Task: estimate the HSE06 result for a defect pair of substitutional Sn on the Si site and substitutional Sn on the Si site in alpha-quartz SiO2 (charge -1, spin 1/2, about C1 symmetry, nucleus: Sn with 4 O at 1.94 to 2.03 Å, part of the defect, 2.03 Å from the atom with the most spin) (remark: a lower, rearranged state exists; the isotropic part lacks core polarization).
Answer: A(¹¹⁹Sn) principal value (smallest in magnitude) -4648 MHz, intermediate-magnitude principal value of the ¹¹⁹Sn hyperfine tensor -4698 MHz and principal ¹¹⁹Sn hyperfine coupling constant of largest magnitude -5013 MHz

Task: estimate the HSE06 result for Cu on Sn's site in rutile SnO2 (P42/mnm) (charge 0, spin 3/2, about C2v symmetry, nucleus: Sn with 6 O at 2.05 to 2.08 Å, 3.69 Å from the atom with the most spin, mean of 4 alike) (remark: the ground state is unsure; the isotropic part lacks core polarization).
Answer: A(¹¹⁹Sn) principal value (smallest in magnitude) 13.8 MHz, intermediate-magnitude principal value of the ¹¹⁹Sn hyperfine tensor 18.3 MHz and principal ¹¹⁹Sn hyperfine coupling constant of largest magnitude 18.9 MHz